Simulation summary

Task: estimate the RPBE//r²SCAN+rVV10 result for the etch step (*O)GeF3 + HCl(g) → *OH + GeClF3(g) (HCl breaking the last Ge-O back bond; once the site has reacted with 2 HF; Ge in place of the reacting Si atom; the site also has a dative bond to *OH) on single-silanol-terminated (101) surface of α-cristobalite SiO$_{2}$ with a hydroxyl density of 4.9 nm⁻² (1.63 nm² cell) (remark: r2SCAN+rVV10 missed its lab check on barriers).
Answer: energy barrier from the adsorbed reactants to the transition state 1.15 eV, transition-state energy minus the sum of the isolated reactant energies 1.11 eV and reverse activation barrier with respect to the adsorbed final state 1.90 eV

Task: estimate the scalar-relativistic r²SCAN result for a single gas-phase pair of neutral He and Re atoms (lowest electronic state found, positive if the Re end is positive).
Answer: permanent dipole moment (PDM) at R = 0.8 Å 1.14 D, permanent dipole moment (PDM) at R = 0.9 Å 1.00 D, permanent dipole moment (PDM) at R = 1 Å 0.72 D, permanent dipole moment (PDM) at R = 1.1 Å 0.65 D, permanent dipole moment (PDM) at R = 1.2 Å 0.14 D and permanent dipole moment (PDM) at R = 1.3 Å -0.21 D

Q: What does r²SCAN-D4//ωB97X-D3(BJ) give for the reactant complex of the gas-phase abstraction Ir(MeCp)(chd) + NH2 → Ir(cyclo[C(CH2)CHCHCHCH])(chd) + NH3 (doublet; chd: 1,3-cyclohexadiene) (remark: not checked against measurements)?
A: The H − H(separated reactants) at 298 K is -9.5 kJ mol⁻¹.

Task: estimate the r²SCAN+rVV10 result for a (001)-cut slab of alpha-PbO$_{2}$-type GeO$_{2}$ (Pbcn) with 4 cationic layers and vacuum on both sides (indexed on a 4.3 × 5.3 × 4.8 Å cell, bare) (remark: not checked against measurements; it may have no barrier to the lower form; only metastable).
Answer: effective CN in cation plane 1, numbered from the surface inward and averaged over both faces 4.0 and effective CN in cation plane 2, numbered from the surface inward and averaged over both faces 5.85

Task: estimate the r²SCAN+rVV10 result for one H2O molecule on free-standing monolayer 1H-MoS2 with two S vacancies, one in each face and as close as they can be (in its physisorption well) (remark: the molecule can also react with the sheet).
Answer: calculated E$_{g}$ at Γ (79-atom periodic sheet) 1.19 eV

Q: What does r²SCAN with HSE06 band edges give for Au$_{\mathrm{i}}$ in polar orthorhombic zirconium oxide (remark: a lower state may be missing; the carriers may be the host's own; a charge may not be stable; a further charge may be stable)?
A: The highest stable charge q is 4 e.

Q: What does PBEsol + a Boltzmann size-effect model give for Li$_{2}$IrIn (F-43m) (averaged over orientations, single crystal with fully diffuse surfaces) (remark: not checked against measurements; its bulk resistivity comes from a calculation that missed its lab check)?
A: The electrical resistivity at T = 295 K for a square cross-section interconnect line with 5 nm width is 29.2 μΩ·cm, the electrical resistivity at T = 295 K for a square cross-section interconnect line with 10 nm width is 18.3 μΩ·cm, the electrical resistivity at T = 295 K for a square cross-section interconnect line with 20 nm width is 12.7 μΩ·cm and the electrical resistivity at T = 295 K for a square cross-section interconnect line with 50 nm width is 9.37 μΩ·cm.

Q: What does ωB97M-V/SMD//B3LYP-D4 give for the aqueous cleavage of the Si-N bond of Si(NH2)3-N(SiH3)2 (a cluster model of silicon nitride) by H3PO4 with H3O⁺ (3 further explicit waters, etchant at 1 mol/L, its parts already together, associative path) (remark: this method missed its lab check; probably overstates the barrier, as another protonated group would leave first; ωB97M-V's Si-N barriers are far below those from measured etch rates)?
A: The ΔE‡_elec(gas) contribution to ΔG‡ (25 °C) is 111.7 kJ mol⁻¹, the solvation part of ΔG$_{act}$ (continuum model, T = 25 °C) is -53.9 kJ mol⁻¹, the vibrational zero-point term in the activation Gibbs energy at T = 25 °C is -5.0 kJ mol⁻¹, the thermal enthalpy correction to ΔG‡ (excluding ZPE) at 25 °C is -5.4 kJ mol⁻¹ and the -TΔS term in the Gibbs free energy barrier at 25 °C is 11.0 kJ mol⁻¹.

Q: What does r²SCAN on r²SCAN+rVV10 geometries give for a surface Hf atom (bonded to 6 O, and to F of the adsorbate; 3.1 Å below the adsorbate-free surface's top heavy atom) beside intact adsorbed WF6 on amorphous HfO2 with 6.7 OH per nm² (coverage 0.84 per nm²) (remark: one small patch, and a learned potential made the glass; partly dissociated, with a bond stretched by over 18%; a bond of the surface opens)?
A: The Bader effective charge of hafnium in the ground state is 2.70 e and the Bader charge on core-ionised Hf, counting the hole's positive charge is 2.86 e.

Q: What does optB88-vdW//rev-vdW-DF2 give for the reaction RhCl(PF3)2(g) + 1/3 Al(CH3)3(g) → Rh(s) + 1/3 AlCl3(g) + 2 PF3(g) + 1/2 C2H6(g) (remark: this method missed its lab check, putting depositions too far uphill)?
A: The reaction energy without zero-point or thermal corrections is -1.41 eV, the reaction Gibbs energy at 200 °C with all gaseous species at partial pressures of 1 bar is -2.39 eV, the reaction Gibbs energy at 300 °C with all gaseous species at partial pressures of 1 bar is -2.58 eV and the reaction Gibbs energy at 400 °C with all gaseous species at partial pressures of 1 bar is -2.76 eV.

Q: What does HSE06 on r²SCAN geometries give for an In atom (bonded to 5 O; 3.28 Å from the defect) at an O vacancy (charge +2; the missing O was bonded to 1 In and 2 Ga; nearest metals Ga at 2.1 Å, In at 2.4 Å, Ga at 2.6 Å, In at 3.3 Å and In at 3.3 Å) in indium gallium oxide (amorphous, 2 In per 1 Ga) (remark: such values missed their lab check, which had only other elements; a learned potential made the glass)?
A: The nuclear quadrupole interaction constant C_Q(¹¹⁵In) is 236 MHz.

Task: estimate the transition-state theory on optB88-vdW//r²SCAN+rVV10 (no better than guessing on published processes) result for the initial uptake of MoCl5 after the inhibitor (dimethylamino)trimethylsilane (100 Pa; a full layer wherever it stays) on Si(100)-(2×1), with one H on each dimer atom versus amorphous SiO2 with 4.1 OH per nm² (precursor at 10 Pa) (remark: r2SCAN+rVV10 missed its lab check on sticking probabilities; first steps on ideal surfaces, not a film's selectivity; one patch of a glass that a learned potential made; the slab has a lower form; this approach missed its lab check on selectivity).
Answer: decadic logarithm of the rate of uptake on H-terminated Si normalised to that on SiO$_{2}$ (250 °C) 9.6

Task: estimate the r²SCAN on r²SCAN+rVV10 geometries result for a Ti atom (bonded to 4 O) of gaseous tetramethoxotitanium (Ti(OMe)4) (isolated molecule).
Answer: Bader effective charge of titanium in the ground state 2.23 e and Bader charge on core-ionised Ti, counting the hole's positive charge 2.02 e

Task: estimate the ωB97M-V//ωB97X-D3(BJ) result for gaseous PtBr2(CO) (name: dibromo(carbonyl)platinum).
Answer: spin multiplicity of the ground state 1

Task: estimate the harmonic transition-state theory on RPBE//rev-vdW-DF2 result for the reaction Ir(acac)3* → Ir(CH3C(O)CHC(CH2)O)(acac)2* + H* on Si-terminated IrSi(011) (axes b < a < c) (acac: acetylacetonate) (remark: the barrier may be too low, as DFT didn't follow the whole path).
Answer: log10 of the reverse rate constant in s⁻¹ at 300 °C, per site at unit coverages -0.6 and log10 of the reactive sticking coefficient at 300 °C -28.2

Q: What does ωB97M-V/SMD//B3LYP-D4 give for Al–Sb bond oxidation in Al(OH)$_{2}$(H$_{2}$O)-SbH$_{2}$ (AlSb cluster model) by aqueous H$_{2}$O$_{2}$ (3 further explicit waters, etchant at 1 mol/L, multistep oxidation) (remark: this method missed its lab check; the change with temperature is unreliable; the metal has fewer neighbors than in many solids, so may react far more easily than its film; the metal may hold too few waters; ωB97M-V's barriers on metals are below measured ones)?
A: The activation free energy at 80 °C (largest rise from the reactants or any earlier minimum) is 58.7 kJ mol⁻¹ and the log10 of the reaction rate per bond in 1/s from the Eyring equation at 80 °C with 1 M etchant is 4.2.

Task: estimate the PW6B95-D3(BJ)//ωB97X-D3(BJ) result for the reactant complex of the gas-phase reaction Si(CH3)3(NHSi(CH3)3) + Si(NH2)(OSiH3)3 → Si(CH3)3(NHSi(OSiH3)3) + Si(CH3)3(NH2) (singlet; second reactant: a molecular model of an amino group on oxide; surface modeled: silicon oxynitride) (remark: not checked against measurements).
Answer: H − H(separated reactants) at 298 K -33.9 kJ mol⁻¹

Task: estimate the LDA result for Lu-substituted wurtzite Al$_{0.75}$Sc$_{0.25}$N (2.08% cation-site substitution) (stress-free, one quasi-random Al35Sc12LuN48 cell) (remark: the same calculation in r2SCAN+rVV10 missed its lab check).
Answer: ε$_{xx}$^∞ (x ⊥ c) 5.21 and optical dielectric constant along the c-axis 5.47

Task: estimate the ωB97M-V/SMD//B3LYP-D4 result for the aqueous cleavage of the Ge-Ge bond of GeHF2-GeH3 (a cluster model of germanium) by F⁻ (3 further explicit waters, etchant at 1 mol/L, associative path) (remark: this method missed its lab check; B3LYP-D4 and ωB97M-V disagree, so the saddle may be misplaced; ωB97M-V's barriers for Ge and SiGe are far above those from measured etch rates).
Answer: activation free energy at 25 °C (largest rise from the reactants or any earlier minimum) 125.5 kJ mol⁻¹, log10 of the reaction rate per bond in 1/s from the Eyring equation at 25 °C with 1 M etchant -9.2 and log_10 of the second-order transition-state theory rate constant per bond in M⁻¹ s⁻¹ (25 °C, dilute limit) -9.2

Task: estimate the r²SCAN with HSE06 band edges result for Ir on Al's site in CuAu-ordered GaAlAs2 (P-4m2) (an ordered alloy) (remark: spin-orbit coupling matters here, and is left out; less sure for a partly filled d or f shell; a lower state may be missing).
Answer: double donor level (2+/+) above E$_{v}$ 0.34 eV, double donor level (2+/+) below E$_{c}$ 1.50 eV, donor level (+/0) above E$_{v}$ 0.77 eV, donor level (+/0) below E$_{c}$ 1.08 eV, acceptor level (0/-) above E$_{v}$ 1.04 eV and acceptor level (0/-) below E$_{c}$ 0.81 eV

Task: estimate the PBEsol ΔSCF on r²SCAN geometries result for the C$_{\mathrm{N}}$–C$_{\mathrm{Si}}$ complex in beta-trisilicon tetranitride (charge +1, on the N site with 3 Si at 1.73 Å, atom: C with 1 C at 1.68 Å, 1 N at 1.82 Å and 2 Si at 1.93 Å, part of the defect) (remark: such values missed their lab check).
Answer: C 1s binding energy minus that of carbon substituting for silicon in charge state 0 -3.54 eV

Task: estimate the PBEsol + defect scattering theory result for Al$_{3}$Y (P6$_{3}$/mmc) (remark: not checked against measurements; this defect holds the excess only below a site fraction of about 4e-10 at 400 °C).
Answer: vacancy resistivity per at.% of Y in excess of stoichiometry, dilute limit, for vacant Al sites 152 μΩ·cm

Task: estimate the harmonic transition-state theory on optB88-vdW//rev-vdW-DF2 result for the dissociation of adsorbed CH$_{3}$CH$_{2}$CH$_{2}$ into adsorbed CH$_{3}$CHCH$_{2}$ and H on the Al/Sc-terminated Al$_{3}$Sc(111) surface (remark: the same calculation in rev-vdW-DF2 missed its lab check on barriers).
Answer: log10 of the rate constant of the forward reaction in s⁻¹ at 200 °C 7.1, log10 of the rate constant of the forward reaction in s⁻¹ at 300 °C 8.3, log10 of the rate constant of the forward reaction in s⁻¹ at 400 °C 9.1 and log10 of the reverse rate constant in s⁻¹ at 300 °C, per site at unit coverages 7.9

Q: What does DD-r²SCAN give for interstitial W in 4H-SiC (P63mc) (in its lowest form at each charge) (remark: not checked against measurements)?
A: The double donor level (2+/+) above E$_{v}$ is 1.25 eV, the pressure coefficient of ε(+2/+1) − E$_{V}$ is -2 meV/GPa and the d[E$_{C}$ − ε(+2/+1)]/dP is 5 meV/GPa.

Q: What does r²SCAN + a Boltzmann size-effect model give for CaNi$_{2}$Si (P6$_{3}$/mmc) ((10-10) top surface, current along [-12-10], single crystal with fully diffuse surfaces) (remark: not checked against measurements; its bulk resistivity comes from a calculation that missed its lab check)?
A: The thin-film resistivity at 295 K and 5 nm thickness is 16.5 μΩ·cm, the thin-film resistivity at 295 K and 10 nm thickness is 12.5 μΩ·cm and the thin-film resistivity at 295 K and 20 nm thickness is 10.3 μΩ·cm.

Q: What does r²SCAN-D4//ωB97X-D3(BJ) give for gaseous RhO3⁻ (triplet, anion of: rhodium trioxide) (remark: the singlet is spin-contaminated, so the true gap is probably about twice this)?
A: The relative electronic energy of the singlet (triplet = 0) is 0.33 eV.

Task: estimate the r²SCAN+rVV10 result for a C atom (bonded to 3 H and C; one of 3 alike) of gaseous (tert-butyl)tris(dimethylamido)tin (Sn(tBu)(NMe2)3) (isolated molecule).
Answer: shortest C–H bond length 1.09 angstrom, longest C-H bond distance 1.10 angstrom and length of the C–C bond 1.52 angstrom

Task: estimate the r²SCAN+rVV10//rev-vdW-DF2 result for Rh(C₂H₄)Cl₂(a) → RhCl₂(a) + C₂H₄(a), RhAl(110), Al/Rh termination (remark: this method puts whole depositions too far uphill).
Answer: reaction energy at infinite separation of the adsorbed species -0.38 eV

Q: What does r2SCAN give for Zn and Zr co-doped wurtzite AlN (8.33% and 8.33% of cation sites, respectively) (stress-free, one quasi-random Al40Zn4Zr4N48 cell, uniform polarization reversal through the layered hexagonal structure) (remark: not checked against measurements)?
A: The ΔE$_{sw}$ (switching barrier) is 199.5 meV per formula unit, the energy difference between the reversed and initial states at fixed dopant positions is 1.1 meV per formula unit and the P$_{sp}$ (half the switching charge along c) is 124.9 μC/cm².

Task: estimate the r²SCAN+rVV10 result for the reaction SiH4(g) → SiH3* + H* (dissociative adsorption) at the two atoms of one dimer (bare Si and bare Si) on adsorbate-free Si(001)-(2×1) strained biaxially by +3.0% in the surface plane (2.51 nm² cell) (remark: this method missed its lab check on barriers).
Answer: activation barrier from the adsorbed state 0.16 eV, ΔE‡ measured from the infinitely separated reactants -0.24 eV and reverse barrier 2.10 eV

Q: What does ωB97M-V/SMD//B3LYP-D4 give for the aqueous cleavage of the P-O bond of PO(OH)2-OSi(OH)3 (a cluster model of phosphosilicate glass) by HF with H3O⁺ (3 further explicit waters, etchant at 1 mol/L, its parts already together, associative path) (remark: this method missed its lab check)?
A: The electronic energy change on forming the reactant complex from the isolated reactants is -73.2 kJ mol⁻¹, the relative electronic energy of TS1 (P–F formation and H transfer, separated reactants set to zero) is 0.3 kJ mol⁻¹, the electronic energy of intermediate 1 (adduct) referenced to the infinitely separated reactants is -32.7 kJ mol⁻¹, the electronic energy of TS2 (H transfer) relative to the separated reactants is 7.7 kJ mol⁻¹, the relative electronic energy of the second intermediate (adduct, separated reactants set to zero) is 2.2 kJ mol⁻¹ and the electronic energy of TS3 (P–O bond cleavage and H transfer) relative to separated reactants is 20.6 kJ mol⁻¹.

Q: What does PBE0-D3(BJ)//ωB97X-D3(BJ) give for the gas-phase dissociative electron attachment e⁻ + SiH3(CH2SiMe3) → SiH3 + CH2SiMe3⁻ (remark: not checked against measurements)?
A: The thermochemical reaction threshold ΔE(0 K) is 2.91 eV.